With GGA-PBEsol, we obtain for a neutral Co-on-Rh antisite in Mn4RhCo3 (I4/mmm) (32-atom cell, from the pure elements) a formation enthalpy of 0.17 eV.

With GW (G0W0@PBEsol), we obtain for an atomically thin sheet of As2OS2 (P1, triclinic) (number of layers: 1) a calculated E_g (direct) of 3.836 eV.